Calculated properties

When Cd<sub>3</sub>Sn<sub>2</sub>Se<sub>3</sub>TeS in Cm, #8 (with the lattice vectors of Cd<sub>3</sub>Zn<sub>2</sub>Se<sub>3</sub>TeS) is calculated with r²SCAN, the hole mass (harmonic mean over directions) is 0.626 m_e. We ran r²SCAN on Ga₂SeSTe in Cc, monoclinic (remark: doubtful) and found that its hole mass (harmonic mean over directions) is 0.545 m_e. When CsTaAs<sub>2</sub>O<sub>8</sub> in C2/m, #12 (+1% biaxial strain in (010), no Poisson relaxation) is calculated with HSE06 (remark: doubtful), the hole mass (harmonic mean over directions) is 4.278 m_e. When crystalline borazine (BNH<sub>2</sub>) (at 1.5 GPa) is calculated with r2SCAN+D4, the hole mass (harmonic mean over directions) is 5.939 m_e.